r2SCAN run on Ca3Ga4Rh2 in C2/m finished: L* value = 80, redness (a*) = -1, b* coordinate in CIELAB colour space = 6, chroma in the CIE L*a*b* colour space = 6
r2SCAN run on OP2Sc6 in P21/c finished: L* value = 70, redness (a*) = 0.00, b* coordinate in CIELAB colour space = 10, chroma in the CIE L*a*b* colour space = 10
r²SCAN+rVV10 run on AuBaSb in P63/mmc finished: L* value = 76, redness (a*) = -2, b* coordinate in CIELAB colour space = 10, chroma in the CIE L*a*b* colour space = 11
r2SCAN run on SrMg2In4 in I4/mmm finished: L* value = 88, redness (a*) = 0.00, b* coordinate in CIELAB colour space = -1, chroma in the CIE L*a*b* colour space = 1
r2SCAN run on B6LaW2 in Immm finished: L* value = 76, redness (a*) = 0.00, b* coordinate in CIELAB colour space = 5, chroma in the CIE L*a*b* colour space = 5
r2SCAN run on NRuZr3 in Cmcm finished: L* value = 76, redness (a*) = 2, b* coordinate in CIELAB colour space = 1, chroma in the CIE L*a*b* colour space = 2
r2SCAN run on Ni9S2Sn2 in I-4m2 finished: L* value = 83, redness (a*) = 2, b* coordinate in CIELAB colour space = 11, chroma in the CIE L*a*b* colour space = 11
r²SCAN+rVV10 run on La2GeAs in Cmcm finished: L* value = 68, redness (a*) = 0.00, b* coordinate in CIELAB colour space = -1, chroma in the CIE L*a*b* colour space = 1